Simulation summary

orthorhombic LiCuVO4(123) surface, O-terminated, with a half layer of Li, V, 2 O, O, O, LiCu2 and O beneath by r2SCAN -> calculated electronic band gap of the surface 0.83 eV
triclinic Zn3(BO3)2(100) surface in P-1, no. 2, terminated by a half layer of Zn2O4, with Zn beneath by r2SCAN -> calculated electronic band gap of the surface 2.89 eV
La3CrN5 in I4/mcm, (112) surface, ending in half a plane of La over N by r2SCAN -> calculated electronic band gap of the surface 0.70 eV
YCrO4F in C2/m, (110) surface, ending in half a plane of O over half a plane of O and Cr by r2SCAN -> calculated electronic band gap of the surface 2.21 eV